tetragonal O<sub>6</sub>PbSn<sub>2</sub>Sr (space group P4/mmm, No. 123) | r2SCAN meta-GGA | lattice parameter a: 4.074 Å | unit-cell parameter c: 8.148 Å | theoretical density: 7.714 g/cm3 | average distance from each atom to its closest neighbor: 2.203 Å | average distance from Pb to its 12 nearest neighbors: 2.896 Å
monoclinic In<sub>4</sub>SSe<sub>2</sub>Te (space group Cm, No. 8) | r2SCAN+D3(BJ) | lattice parameter a: 17.28 Å | lattice parameter b: 4.062 Å | unit-cell parameter c: 7.020 Å | theoretical density: 5.294 g/cm3 | average distance from each atom to its closest neighbor: 2.629 Å | β angle of the conventional unit cell: 98.39 degrees